Simulation summary

Crystal  Symmetry  System  Functional  Remark  Conduction-band effective mass [m_e]
BN  Fmm2, No. 42  2D sheet, 4 ML  DFT-LDA  doubtful: this method may have relaxed the cell to another structure than the given one  0.45